{"compound": "ordered Hf0.75Ti0.25Se1.25Te0.75", "space_group": "P3m1, No. 156", "method": "LDA", "DOS near E_F (about ±0.4 eV) [states/eV per atom]": 0.297}
{"compound": "(100) TiCdNa2O4 surface", "space_group": "I-4, No. 82", "system": "film thickness 12.7 Å", "method": "MS-PBEl", "EA [eV]": 3.18}
{"compound": "ordered In0.2Al0.8P", "space_group": "I-4m2, No. 119", "system": "neutral point defect V_P (site 2 of 3), 50-site supercell", "method": "PBE0", "remark": "doubtful", "calculated max. energy gap near E_F [eV]": 1.342}
{"compound": "Pd4Ag3", "space_group": "I4/mmm", "method": "r²SCAN+D3(BJ)-ATM", "DOS near E_F (about ±0.2 eV) [states/eV per atom]": 0.727}
{"compound": "GdAuSn", "space_group": "P63mc", "system": "(10-10) surface, 12.1 Å film", "method": "HSE06", "remark": "doubtful: it includes the strain energy of another functional's geometry", "surface energy σ [J m⁻²]": 1.36}
{"compound": "(0001) In3Ti3Sc surface", "space_group": "P63/m, No. 176", "system": "film thickness 11.7 Å", "method": "r²SCAN+SOC", "remark": "doubtful: it includes the strain energy of another functional's geometry", "surface energy σ [J m⁻²]": 1.26}
{"compound": "SnIn2ZnSb4", "space_group": "I-42m, No. 121", "method": "r2SCAN", "ΔH_f [eV/atom]": -0.17}
{"compound": "AlAuTi", "space_group": "F-43m, No. 216", "system": "point defect Sc_Ti, 1 out of 8", "method": "SCAN+rVV10", "remark": "doubtful: it includes the strain energy of another functional's geometry", "substitutional energy [eV]": -0.16}
{"compound": "(110) Ag5Au surface", "space_group": "P4/mmm, No. 123", "system": "film thickness 6.1 Å", "method": "TM", "WF [eV]": 4.44}
{"compound": "TiV4Cr", "space_group": "C2/m", "system": "(010) surface, 4.1 Å film", "method": "HSE06", "calculated electronic band gap [eV]": 0.00}
{"compound": "(001) CuAgO2 surface", "space_group": "P21/c, No. 14", "system": "film thickness 4.8 Å", "method": "PBEsol", "WF [eV]": 5.74}
{"compound": "(11-20) Li2KAsBr6 surface", "space_group": "R-3, No. 148", "system": "film thickness 6.7 Å", "method": "HSE06", "calculated lowest direct band-gap energy E_dir [eV]": 3.819}